{"compound": "NH2/NH-terminated β-Si3N4(0001) (6.0 NH2/nm², 6.0 NH/nm²)", "system": "etch step (*N)GeF3 + HF(g) → *NH + GeF4(g) (HF breaking the last Ge-N back bond; once the site has reacted with 2 HF; Ge in place of the reacting Si atom; the site also has a dative bond to *NH; the site also has a dative bond to *NH2), computational cell spanning 1.50 nm² in the surface plane", "method": "HSE06-D3(BJ)//r2SCAN+rVV10", "remark": "not checked against measurements; other bonds change too; the by-product is still bonded; the reference surface relaxed to a lower form", "energy of reaction from infinitely separated reactants to surface-bound products prior to desorption [eV]": -0.78, "E_des of the gaseous product [eV]": 1.41}
{"compound": "formation of CHOH* and O* from HCOOH* on the Mo(110) slab with EtCp preadsorbed at a surface density of 2.3 nm⁻²", "system": "1.75 nm² of surface per periodic cell", "method": "optB88-vdW//rev-vdW-DF2", "remark": "not checked against measurements", "ΔE_rxn (species adsorbed separately) [eV]": -1.05}
{"compound": "(101) surface of α-cristobalite SiO2 with a single-silanol density of 4.9 nm⁻²", "system": "etch step (*O)3SiF + SF4(g) → (*O)2SiF2 + *OSF3 (SF4 breaking the Si-O back bond), computational cell spanning 1.63 nm² in the surface plane", "method": "RPBE//r2SCAN+rVV10", "remark": "not checked against measurements", "reaction energy at the most favourable site found (product relative to separated reactants) [eV]": 1.38}
{"compound": "COOH(ads) → CO2(ads) + H(ads) on HfN(100) with mixed Hf/N termination", "method": "optB88-vdW//rev-vdW-DF2", "remark": "not checked against measurements", "ΔE_rxn (species adsorbed separately) [eV]": -0.69}
{"compound": "clean (10-10) facet of AlN", "system": "etch step SF4(g) → 2 F (each on 1 Al) + SF2 (on 1 N), with the surface's Al-N formed, and Al-N parted (SF4 breaking its S-F bond), computational cell spanning 0.93 nm² in the surface plane", "method": "r2SCAN+rVV10", "remark": "not checked against measurements; crowded by its periodic images", "reaction energy ΔE_r (product relative to isolated reactants) [eV]": -6.06}
{"compound": "the reaction TiCp2* → Ti(Cp)* + (Cp)* on Si-terminated C49-TiSi2(021) (axes a < c < b)", "method": "rev-vdW-DF2", "remark": "this method puts whole depositions too far uphill; the surface itself rearranges", "ΔE_rxn (species adsorbed separately) [eV]": -0.64}
{"compound": "the reaction ZrCl4* + AlI3* → AlClI3* + ZrCl3* on Al-terminated D023-ZrAl3(110)", "method": "rev-vdW-DF2", "remark": "this method puts whole depositions too far uphill", "ΔE_rxn (species adsorbed separately) [eV]": 1.58}
{"compound": "dissociation of adsorbed SiFCH3 into adsorbed SiCH3 and F on Ni/Si-terminated NiSi(010) (b < a < c setting)", "method": "r2SCAN+rVV10//rev-vdW-DF2", "remark": "not checked against measurements", "ΔE_rxn (species adsorbed separately) [eV]": -0.41}